crystal	symmetry	case	method	remark	result	measured
RuCuAl4	C2/m, No. 12	-	r2SCAN+rVV10	-	cell volume per atom 13.8 Å3/atom	-
Al2Ru	P4/mmm	-	PBEsol	-	formation energy from the elements -0.47 eV/atom	-
Ti2SiGeO8	I-4m2, No. 119	-	TPSS	-	formation energy from the elements -2.51 eV/atom	-
Sr2Ni6Sn	C2/m, No. 12	under uniaxial strain of -1% in the [100] direction	SevenNet-l3i5 (machine-learned potential)	-	elastic strain energy 0.331 meV atom⁻¹; uniaxial normal stress (compression negative) -0.642 GPa	-
TiTcPtAl	F-43m, No. 216	-	r2SCAN	-	cell volume per atom 14.4 Å3/atom	-
Cu2MnGeS4	I-42m, No. 121	(001) biaxial strain, ε∥ = +2%, ε⊥ = 0	PBEsol+DMFT	-	maximum dynamically screened moment of a d shell in the paramagnetic state 4.787 μ_B; largest instantaneous d-shell moment m_inst 4.810 μ_B	-
C6H4F4Br2Bi2	P-1, No. 2	-	LDA	-	formation energy from the elements -0.25 eV/atom	-
Mg3HfRh8	P3m1, No. 156	-	r2SCAN	-	DOS near EF (about ±0.4 eV) 0.674 states/eV per atom	-
TaW2S4Se2	P3m1, No. 156	-	r2SCAN	-	DOS near EF (about ±0.2 eV) 0.273 states/eV per atom	-
InAl2NAs2	P3m1, No. 156	-	PET-OMat-S (machine-learned potential)	-	lowest Γ-point phonon frequency excluding acoustic modes (imaginary reported as negative) 29.78 cm⁻¹	-
Zr4AuC2As	P-6m2, No. 187	at the lattice parameters of Ti4AuC2As	PBEsol	-	DOS near EF (about ±0.2 eV) 0.508 states/eV per atom	-
B3 MgSe	-	[001]–[110] shear strain: +1.12%	HSE06	-	computed direct gap Eg,dir 3.568 eV; harmonic mean of the directional hole effective masses 0.533 m_e; elastic strain energy 0.263 meV atom⁻¹; shear stress σs 0.285 GPa	unstrained MgSe (zincblende, F-43m): band gap = 4.0 eV
LaZrNbO6	P-31c, No. 163	-	SevenNet-l3i5 (machine-learned potential)	-	K0 127 GPa	-
C6H10Br2N2Pt	P21/c, No. 14	at a pressure of 4 GPa	HSE06+D3	doubtful	effective mass of electrons 6.01 m_e	-
CsRb2PO4	I-42m, No. 121	-	MACE-MPA-0 (machine-learned potential)	without LO-TO splitting	maximum zone-center phonon frequency (no LO-TO splitting) 924 cm⁻¹	-
Cs2Cd2SbBi	P4mm	-	HSE06	-	formation energy from the elements -0.44 eV/atom	-